First-principles data

PBEsol run on Rb2SnPbAsBi (Pm, No. 6) finished: total energy minus that of the P3m1 configuration in which 0% of pairs are unlike = 0.207 meV atom⁻¹
PBEsol run on V3WSi2C6 (P3m1, No. 156), ordered, space group P3m1, 17% unlike pairs finished: total energy minus that of the P3m1 configuration in which 0% of pairs are unlike = -10.65 meV atom⁻¹